First-principles data

gaseous W(NH2), name: amidotungsten
functional: r2SCAN-D4//ωB97X-D3(BJ)
remark: not checked against measurements; a ground state's spin is unsure; this method's vertical and adiabatic electronic energies are in an impossible order, so at least one is poor
adiabatic electron affinity EA_ad: 0.69 eV

gaseous As(iPr)2, name: diisopropylarsenic
functional: ωB97M-V//ωB97X-D3(BJ)
remark: not checked against measurements
adiabatic electron affinity EA_ad: 0.93 eV

gaseous MgCp(SiMe3), name: (cyclopentadienyl)(trimethylsilyl)magnesium
functional: ωB97M-V//ωB97X-D3(BJ)
remark: not checked against measurements; the ion is at best metastable
adiabatic electron affinity EA_ad: -0.07 eV
VDE of the anion: 0.44 eV

gaseous WO2, name: tungsten dioxide
functional: ωB97M-V//ωB97X-D3(BJ)
remark: spin-contaminated
adiabatic electron affinity EA_ad: 2.18 eV